First-principles data

crystal, symmetry, functional, result
Ge4PbC3, P3m1, PBEsol, elastic stiffness c33 247.5 GPa; elastic stiffness c44 44.75 GPa; Poisson's ratio from the Hill-averaged bulk and shear moduli 0.295; polycrystalline longitudinal elastic wave velocity v_l 4.859 km s⁻¹; transverse elastic wave velocity in the polycrystal 2.621 km s⁻¹; Debye temperature Θ_D from the average sound velocity 344.6 K
LaNi4Zn2, I4/mmm, PBEsol, elastic stiffness c33 193.7 GPa; elastic stiffness c44 46.04 GPa; Poisson's ratio from the Hill-averaged bulk and shear moduli 0.345; polycrystalline longitudinal elastic wave velocity v_l 4.702 km s⁻¹; transverse elastic wave velocity in the polycrystal 2.287 km s⁻¹; Debye temperature Θ_D from the average sound velocity 318.5 K
Ta4W3, I4/mmm, PBEsol, elastic stiffness c33 359.6 GPa; elastic stiffness c44 64.32 GPa; Poisson's ratio from the Hill-averaged bulk and shear moduli 0.371; polycrystalline longitudinal elastic wave velocity v_l 4.369 km s⁻¹; transverse elastic wave velocity in the polycrystal 1.976 km s⁻¹; Debye temperature Θ_D from the average sound velocity 259.7 K
Sn2HfS2Se4, P3m1, rVV10, elastic stiffness c33 35.57 GPa; elastic stiffness c44 8.23 GPa; Poisson's ratio from the Hill-averaged bulk and shear moduli 0.270
FrBiF6, R-3, SOGGA, elastic stiffness c33 26.14 GPa; elastic stiffness c44 2.87 GPa; Poisson's ratio from the Hill-averaged bulk and shear moduli 0.279; polycrystalline longitudinal elastic wave velocity v_l 1.807 km s⁻¹; transverse elastic wave velocity in the polycrystal 1.001 km s⁻¹; Debye temperature Θ_D from the average sound velocity 122.8 K
Cs2AgRhH6, P-3m1, WC, elastic stiffness c33 126.6 GPa; elastic stiffness c44 2.32 GPa; Poisson's ratio from the Hill-averaged bulk and shear moduli 0.318
PbTa2O6, P4/mmm, LDA, elastic stiffness c33 430.2 GPa; elastic stiffness c44 56.27 GPa; Poisson's ratio from the Hill-averaged bulk and shear moduli 0.318; polycrystalline longitudinal elastic wave velocity v_l 6.235 km s⁻¹; transverse elastic wave velocity in the polycrystal 3.224 km s⁻¹; Debye temperature Θ_D from the average sound velocity 451.2 K
HfZrZn2Cu2Al2, P-4m2, PBEsol, elastic stiffness c33 165.2 GPa; elastic stiffness c44 51.91 GPa; Poisson's ratio from the Hill-averaged bulk and shear moduli 0.357; polycrystalline longitudinal elastic wave velocity v_l 4.793 km s⁻¹; transverse elastic wave velocity in the polycrystal 2.260 km s⁻¹; Debye temperature Θ_D from the average sound velocity 305.6 K
CaCdSe2, R-3m, AM05, elastic stiffness c33 88.06 GPa; elastic stiffness c44 32.26 GPa; Poisson's ratio from the Hill-averaged bulk and shear moduli 0.284; polycrystalline longitudinal elastic wave velocity v_l 4.310 km s⁻¹; transverse elastic wave velocity in the polycrystal 2.367 km s⁻¹; Debye temperature Θ_D from the average sound velocity 271.9 K
TaNi2B2, I4/mmm, PBEsol, elastic stiffness c33 540.0 GPa; elastic stiffness c44 192.9 GPa; unscreened plasma energy averaged over polarisation directions 5.405 eV; ab-plane unscreened plasma frequency 4.381 eV; intraband plasma frequency ω_p (E ∥ c) 7.018 eV; orientation-averaged ρλ product 8.961 10⁻¹⁶ Ω m²
ZnSc2GeN4, I-4, PBEsol, elastic stiffness c33 190.9 GPa; elastic stiffness c44 83.81 GPa; Poisson's ratio from the Hill-averaged bulk and shear moduli 0.351; polycrystalline longitudinal elastic wave velocity v_l 7.030 km s⁻¹; transverse elastic wave velocity in the polycrystal 3.368 km s⁻¹; Debye temperature Θ_D from the average sound velocity 483.1 K
RbAlPH, P63mc, B3LYP+SOC, elastic stiffness c33 57.11 GPa; elastic stiffness c44 22.45 GPa; Poisson's ratio from the Hill-averaged bulk and shear moduli 0.223; polycrystalline longitudinal elastic wave velocity v_l 5.248 km s⁻¹; transverse elastic wave velocity in the polycrystal 3.134 km s⁻¹; Debye temperature Θ_D from the average sound velocity 366.0 K